| formula | space group | case | theory | remark | result |
|---|---|---|---|---|---|
| Cu2S2SnTe2Zn | Fmm2 | at p = 8 GPa | r²SCAN | - | longest distance from Zn to its first shell of neighbours 2.549 Å; change in volume -9.737 % |
| SrMgZn2F8 | Cmmm | +1.6% biaxial strain in the (001) plane | r²SCAN | - | longest distance from Zn to its first shell of neighbours 2.126 Å; strain normal to the (001) plane -1.194 % |
| HgS2Se2Zn3 | Pm | ε_[100] = +2%, uniaxial | HSE06 | - | longest distance from Zn to its first shell of neighbours 2.529 Å; mean transverse strain -0.498 % |
| orthorhombic GeN2Zn | Pna21 | ε_[100] = +2%, uniaxial | r²SCAN | - | longest distance from Zn to its first shell of neighbours 2.057 Å; mean transverse strain -0.485 % |
| AlBiO6Zn2 | R3 | - | r²SCAN | doubtful: the result may have an error that comes from the set-up or the analysis | longest distance from Zn to its first shell of neighbours 2.255 Å |
| CdMg2Se4Zn | Cm | -0.8% (001) biaxial strain | r²SCAN | - | longest distance from Zn to its first shell of neighbours 2.504 Å; strain normal to the (001) plane 0.868 % |
| BeSeTeZn | Pmm2 | ε_[001] = +1%, uniaxial | r²SCAN | - | longest distance from Zn to its first shell of neighbours 2.599 Å; mean transverse strain -0.326 % |
| CdMg4S6Zn | C2/m | at p = 10 GPa | r²SCAN | - | longest distance from Zn to its first shell of neighbours 2.506 Å; change in volume -9.407 % |